Calculated properties

regular bond between Hf and O near the interface of monoclinic HfO<sub>2</sub>(001) on non-crystalline SiO<sub>2</sub>, 0.3 Å into the monoclinic HfO2 from interface 1, total charge 0, reaction: Hf-O + H2S → Hf-SH + H-O | r2SCAN (remark: one path at one site in one model; not checked against measurements) | energy of the initial state relative to the neutral site alone and H2S in the gas 0.26 eV | energy of the transition state relative to the neutral site alone and H2S in the gas 0.95 eV | energy of the final state relative to the neutral site alone and H2S in the gas 0.48 eV